BaMg2(PO4)2 [No. 142]
functional: r2SCAN+U
magnetization M: 0.00 μ_B/atom